Calculated properties

## BaCdO<sub>4</sub>Pb (I4mm, No. 107)
WC results
remark: doubtful: it includes the strain energy of another functional's geometry
alloy formation enthalpy from the I4/mmm parent compounds Ba<sub>2</sub>PbO<sub>4</sub> and Cd<sub>2</sub>PbO<sub>4</sub>: 28.48 meV/atom